Computed values

Compound & Space group & Case & Functional & Remark & Work function [eV] \\
\hline
Pt2In3 & P-3m1 & (10-10)-oriented surface, 7.9 Å slab & r2SCAN meta-GGA & - & 4.5 \\
CaGa2Al2 & P4/nmm & (100)-oriented surface, 4.3 Å slab & r2SCAN meta-GGA & - & 4.0 \\
YSc2Ni3 & P4/mmm & (110)-oriented surface, 9.0 Å slab & r2SCAN meta-GGA & - & 3.3 \\
Ni2SnAs & Pmmn & (001)-oriented surface, 6.5 Å slab & mBEEF & doubtful & 4.1 \\
MgNiO3 & Pnma & (100)-oriented surface, 7.7 Å slab & DFT (PBEsol) & - & 6.2 \\
TaNbCo2 & P21/m & (010)-oriented surface, 5.9 Å slab & DFT (PBEsol) & - & 4.5 \\
Zr4Ag & I4/m & (101)-oriented surface, 3.6 Å slab & r2SCAN meta-GGA & - & 3.3 \\
RuFeRhGa & F-43m & (110)-oriented surface, 6.3 Å slab & DFT (PBEsol) & - & 4.8 \\
CaVGe3 & P63/mmc & (11-20) surface, 9.2 Å film & DFT (PBEsol) & - & 4.4 \\
MoPd5 & Cmmm & (010)-oriented surface, 5.8 Å slab & DFT-LDA & - & 4.7 \\
VMo2CrN4 & P-6m2 & (11-20)-oriented surface, 5.5 Å slab & r²SCAN+rVV10 & - & 4.2 \\
La3Ir2PtSn3 & P-62m & (10-10)-oriented surface, 13.0 Å slab & r2SCAN meta-GGA & - & 2.7 \\
Ca4Mg5Sc & P4/mmm & (110)-oriented surface, 10.7 Å slab & DFT (PBEsol) & - & 3.2 \\
ZrAuIn & P63mc & (11-20) surface, 9.1 Å film & TM & - & 4.4 \\
MgYHgTl & F-43m & (110) surface, 15.3 Å film & DFT-LDA & - & 4.1 \\
CaMnAsH & P4/nmm & (100) surface, 5.7 Å film & DFT-LDA & - & 3.2 \\